First-principles data

Calculations on antipolar orthorhombic (Pbca) ZrO2 with La on 3.12% of the cation sites and Cl on 1.56% of the anion sites (stress-free, one quasi-random Zr31LaO63Cl cell) with r2SCAN+rVV10 yield an effective coordination number of La of 7.0, a mean bond length of La of 2.408 Å, an effective coordination number of Zr of 6.7, a mean bond length of Zr of 2.153 Å, an effective coordination number of O of 3.4 and a mean bond length of O of 2.153 Å.
Calculations on La-doped tetragonal HfO2 (P42/nmc, 6.25% cation substitution, 1.56% of O sites vacant for charge compensation) with dopants sequentially filling adjacent cation planes perpendicular to the b axis of the polar phase (unstrained Hf30La2O63 supercell) with r2SCAN+rVV10 (remark: the tetragonal cell is distorted, and is tetragonal only on average) yield an effective coordination number of La of 7.3, a mean bond length of La of 2.427 Å, an effective coordination number of Hf of 6.6, a mean bond length of Hf of 2.133 Å, an effective coordination number of O of 3.3 and a mean bond length of O of 2.141 Å.